DFT results

1. Zn4S3Se (Cm, No. 8): r2SCAN mean distance from Zn to its 4 nearest neighbours 2.363 Å
2. Zn6SSe5 (Cm, No. 8): r2SCAN mean distance from Zn to its 4 nearest neighbours 2.433 Å
3. Zn4S2SeTe (Pm, No. 6): PBE mean distance from Zn to its 4 nearest neighbours 2.474 Å
4. MgZnSSe (Pm, No. 6), 2 + 2 superlattice: PBE mean distance from Zn to its 4 nearest neighbours 2.448 Å, mean distance from Mg to its 4 nearest neighbours 2.503 Å